At the r²SCAN+rVV10 level, the (101) surface of CaCl2 (space group P42/mnm) (ending in Cl over Ca, from the bulk band edges) shows an ionization energy of 7.78 eV.
At the r²SCAN+U level, a rhombohedral FeAlF6(10-14) slab (space group R-3) (terminated by F over F and FeAlF2, from the bulk band edges) shows a CBM depth below vacuum of 7.76 eV.
According to HSE06 hybrid DFT, a tetragonal K2Na(NH2)3(100) slab (space group P42/m) (terminated by half a layer of K over Na, from the bulk band edges) has a CBM depth below vacuum of 0.38 eV.
According to r2SCAN meta-GGA, a rhombohedral In5Bi(0001) slab (space group R32) (terminated by half a layer of In over Bi) has a work function of 4.13 eV.
At the r²SCAN+rVV10 level, the (10-10) surface of CdS (space group P63mc) (ending in CdS over CdS) shows a work function of 4.75 eV. Measurements on CdS (wurtzite, P63mc) find a work function of 4.4 eV (n-type).
According to DD-RSH-CAM, a nitrogen vacancy in monoclinic lithium tetraamidoaluminate (space group P21/c) (atomic position 4e: 0.21, 0.54, 0.23) (remark: further charges may be stable) has a (0/+) charge transition level above the VBM of 5.12 eV and a (0/+) charge transition level below the CBM of 2.32 eV.
At the r2SCAN meta-GGA level, the (101) surface of W2Rh3Zn (space group P4/mmm) (ending in WRh over RhZn) shows a work function of 4.28 eV.
According to r2SCAN meta-GGA, a tetragonal ScB4(110) slab (space group P4/mbm) (terminated by B over 2 B) has a work function of 4.96 eV.
At the r2SCAN meta-GGA level, a neutral carbon vacancy in antifluorite dimagnesium carbide (C-rich limit) shows an E_form of 2.07 eV.
At the r2SCAN meta-GGA level, a monoclinic SmEr3S6(30-1) slab (space group P21/m) (terminated by S over 2 S, S and 2 S) (remark: 4f levels left out) shows an occupied surface-state energy referenced to the valence band top of 0.52 eV, a depth of empty surface states below the conduction band minimum of 0.18 eV and a mean tensile surface stress (τ_11 + τ_22)/2 of 1.3 N/m.
According to r2SCAN meta-GGA, the (113) surface of GeSi15 (space group P-1) (ending in GeSi15 over GeSi15, from the bulk band edges) has a CBM depth below vacuum of 4.27 eV.
According to r2SCAN meta-GGA, a rhombohedral Ti3MoC4(01-18) slab (space group R-3m) (terminated by Ti3MoC4 over Ti3MoC4) has a surface energy γ of 1.55 J m-2.